When Fe2GaSi (space group P4/mmm) is calculated with r²SCAN, the formation energy is -0.06 eV per atom. When monoclinic IrSbSe4 (space group C2/m, #12) is calculated with r²SCAN+rVV10, the formation energy is -0.36 eV per atom. When triclinic O40Pd8Se15Si (space group P1, #1) is calculated with HSE06+D3, the formation energy is -0.70 eV per atom. We ran r²SCAN on YInO3 (space group P63cm) and found that its formation energy is -2.86 eV per atom. We ran HSE on monoclinic FNZr (space group P2_1/c, #14) and found that its formation energy is -2.71 eV per atom. We ran r²SCAN on orthorhombic Sr-Au-Bi compound Sr2Au3Bi (space group Fmmm, #69) and found that its formation energy is -0.79 eV per atom. When ReMnIr6 (space group P-6m2) is calculated with r²SCAN, the formation energy is -0.23 eV per atom. We ran r²SCAN on monoclinic barium strontium tungsten oxide (Ba2SrWO6) (space group C2/m, #12) and found that its formation energy is -3.00 eV per atom.